Computed values

- MgSc2Ni (space group P4/mmm): BEEF-vdW density of states within about 0.2 eV of the Fermi level 0.828 states/eV per atom, mean Fermi velocity 3.670 10⁵ m/s
- NiAl5 (space group P-3m1): rSCAN density of states within about 0.2 eV of the Fermi level 0.366 states/eV per atom
- TiTaGe (space group P4/nmm): r²SCAN density of states within about 0.2 eV of the Fermi level 0.548 states/eV per atom
- ordered Cd0.2Zn0.8Se (space group I4/mmm), using the PbZn4Se5 cell parameters: r²SCAN density of states within about 0.2 eV of the Fermi level 0.305 states/eV per atom
- CrFe4Rh (space group F-43m): PBEsol (remark: doubtful) density of states within about 0.2 eV of the Fermi level 0.835 states/eV per atom, spin polarisation near the Fermi level 19.09 %, largest spin moment on one atom 2.180 μB, magnetocrystalline anisotropy (positive for an easy axis) 0.000 meV/atom, magnetocrystalline anisotropy per volume (positive for an easy axis) 0.000 MJ/m³, orbital moment of the most magnetic element 0.009 μB
- LaAg2Sn2 (space group I4/mmm): LDA density of states within about 0.2 eV of the Fermi level 0.278 states/eV per atom
- Nb3Mo2Cu (space group P4/mmm): r²SCAN density of states within about 0.2 eV of the Fermi level 0.843 states/eV per atom, shear modulus (Hill average) 57.30 GPa, Young's modulus (Hill average) 157.0 GPa, elastic constant C11 332.6 GPa, elastic constant C12 161.9 GPa, elastic constant C13 131.9 GPa
- Ir3Si2 (space group P-3m1), ε_biax = -2% in the (0001) plane: r²SCAN density of states within about 0.2 eV of the Fermi level 0.195 states/eV per atom, energy relative to the unstrained cell 12.87 meV/atom, mean in-plane stress, positive in tension -7.062 GPa
- Sr2CuGa (space group R3m): PBEsol density of states within about 0.2 eV of the Fermi level 0.836 states/eV per atom, mean Fermi velocity 3.006 10⁵ m/s
- B8 AlAs, uniaxial strain ε = -2% along [0001]: TPSS density of states within about 0.2 eV of the Fermi level 0.166 states/eV per atom, mean Fermi velocity 7.120 10⁵ m/s, energy relative to the unstrained cell 2.162 meV/atom, uniaxial stress, positive in tension -2.067 GPa
- La2Rh2PdGa3 (space group Amm2): EV93 density of states within about 0.2 eV of the Fermi level 0.713 states/eV per atom
- La2YAg (space group I4/mmm): HSE06 density of states within about 0.2 eV of the Fermi level 0.863 states/eV per atom
- ordered Pd4Te0.5S0.5 (space group P-4): r²SCAN density of states within about 0.2 eV of the Fermi level 0.458 states/eV per atom
- Sc3AsSeS (space group Imm2): PBEsol density of states within about 0.2 eV of the Fermi level 0.444 states/eV per atom, shear modulus (Hill average) 57.22 GPa, Young's modulus (Hill average) 143.2 GPa, Poisson's ratio (Hill average) 0.252, longitudinal speed of sound in a polycrystal 6.050 km/s, transverse speed of sound in a polycrystal 3.485 km/s
- Ru3Ir (space group Immm), on the lattice of Fe3Ir: TM density of states within about 0.2 eV of the Fermi level 1.621 states/eV per atom, mean Fermi velocity 3.409 10⁵ m/s
- MgHg2S2Se (space group I4mm): LDA density of states within about 0.2 eV of the Fermi level 0.235 states/eV per atom
- Fe2Co5Ni (space group I4/mmm), uniaxial strain ε = -1% along [001]: r²SCAN density of states within about 0.2 eV of the Fermi level 0.569 states/eV per atom, spin polarisation near the Fermi level -58.07 %, largest spin moment on one atom 2.950 μB, orbital moment of the most magnetic element 0.052 μB, energy relative to the unstrained cell 0.403 meV/atom, uniaxial stress, positive in tension -1.112 GPa
- TiTaS2Se2 (space group C2/m): TM density of states within about 0.2 eV of the Fermi level 0.429 states/eV per atom
- Pd7PbSb2 (space group Fmmm), using the Pd7PbAs2 cell parameters: PBEsol (remark: doubtful) density of states within about 0.2 eV of the Fermi level 0.397 states/eV per atom
- Sc5Co4In (space group P4/mmm): r²SCAN density of states within about 0.2 eV of the Fermi level 0.338 states/eV per atom, spin polarisation near the Fermi level 17.54 %, shear modulus (Hill average) 59.73 GPa, Young's modulus (Hill average) 147.3 GPa, elastic constant C11 184.0 GPa, elastic constant C12 36.03 GPa
- CoNiSi2 (space group Pmc21), -0.5% biaxial strain in the (001) plane: r²SCAN density of states within about 0.2 eV of the Fermi level 0.311 states/eV per atom, energy relative to the unstrained cell 0.562 meV/atom, mean in-plane stress, positive in tension -1.571 GPa
- Al5SiTe4 (space group I4/m): PBEsol density of states within about 0.2 eV of the Fermi level 0.277 states/eV per atom
- VTe2 (space group P63mc), ε_biax = +1.5% in the (0001) plane: r²SCAN+rVV10 density of states within about 0.2 eV of the Fermi level 0.734 states/eV per atom, spin polarisation near the Fermi level 74.35 %, largest spin moment on one atom 1.630 μB
- PtNi3SiGe (space group P-6m2): vdW-DF-C09 density of states within about 0.2 eV of the Fermi level 0.601 states/eV per atom